Simulation summary

GAM gives neutral antisite Co on the Pt sublattice in Co2NiPt in P4/mmm (32-atom cell, from the pure elements) (remark: doubtful: it includes the strain energy of another functional's geometry) a defect formation energy of 0.24 eV.

r2SCAN gives the neutral Se vacancy in InSe2Y in R-3m (28-atom cell, from the pure elements) a defect formation energy of 3.93 eV.

optB86b-vdW gives a neutral Hg vacancy (site 2 of 2) in MgCdHgS3 in Cm (24-atom cell, from the pure elements) (remark: doubtful: it includes the strain energy of another functional's geometry) a defect formation energy of 2.95 eV.

PBEsol gives a neutral Bi vacancy (9-fold site) in Ba7Bi3O2 in I4/mmm (24-atom cell, from the pure elements) a defect formation energy of 3.52 eV.

TM predicts that the neutral Si vacancy (site 1 of 3) in Ca2Pt3Si4Ta in P-4m2 (40-atom cell, from the pure elements) (remark: doubtful: it includes the strain energy of another functional's geometry) has a defect formation energy of 1.66 eV.

HSE06 predicts that the neutral Sb vacancy in AsBa3Na3Sb2 in P-62m (27-atom cell, from the pure elements) (remark: doubtful: it includes the strain energy of another functional's geometry) has a defect formation energy of 4.03 eV.

optB88-vdW predicts that the neutral Zn vacancy (site 4 of 6) in HgS5Se2Zn6 in R3m (42-atom cell, from the pure elements) (remark: doubtful: it includes the strain energy of another functional's geometry) has a defect formation energy of 3.92 eV.

PBEsol gives the neutral Ge vacancy (site 9 of 14) in Ge14SiSn in R3m (48-atom cell, from the pure elements) (remark: doubtful) a defect formation energy of 2.04 eV.